Calculated properties

r²SCAN+rVV10 gives La3CI5 (P-1) a hole mass (at 13° from b) of 0.56 m_e, a hole mass (at 26° from [10−1]) of 2.8 m_e and a hole mass (at 13° from the normal to the bc plane) of 4.9 m_e. r2SCAN gives Au2PdMg2 (C2/m) (remark: elastically unstable) an elastic constant (C44) of 30.9 GPa, an elastic constant (C55) of 35.8 GPa, an elastic constant (C66) of 34.7 GPa, an elastic constant (C15) of 31.1 GPa, an elastic constant (C25) of -36.6 GPa and an elastic constant (C35) of 1.1 GPa.